| Formula | Space group | Case | Theory | Result |
|---|---|---|---|---|
| ordered ThNBr0.5Cl0.5 | P2_1/m, monoclinic | 2 + 2 superlattice | r2SCAN meta-GGA | average nearest-neighbor distance around Br (CN = 18) 3.599 Å; average nearest-neighbor distance around Cl (CN = 18) 3.562 Å |
| ordered Sn0.75Si0.125Ge0.125 | P-4m2, tetragonal | 2 + 2 superlattice | DFT (PBEsol) | volume 31 Å^3/atom |
| ZrNbCN | P4mm, tetragonal | 4 + 4 superlattice | DFT (PBE) | volume 12 Å^3/atom |
| In3PAs2 | Imm2, orthorhombic | - | DFT-LDA | volume 26 Å^3/atom |
| ordered CsSnI0.5Br0.5Cl2 | P4/mmm, tetragonal | 2 + 2 superlattice | PET-MAD-S 1.6 (machine-learned potential) | volume 38 Å^3/atom |
| ordered In0.5Al0.25Ga0.25Sb | R3m, rhombohedral | 2 + 2 superlattice | DFT (PBE) | density ρ 5.075 g cm⁻³; mean distance to the closest neighbouring atom 2.741 Å; unit-cell parameter a 4.549 Å; c lattice constant 89.12 Å; average nearest-neighbor distance around Ga (CN = 4) 2.738 Å; average nearest-neighbor distance around Al (CN = 4) 2.737 Å |
| NiPdSi2 | P2_1/m, monoclinic | - | DFT (PBE) | E_f -0.5 eV/atom |
| La2AlGaO6 | P4/mmm | 1 + 1 superlattice | MACE-MPA-0 (machine-learned potential) | volume 12 Å^3/atom |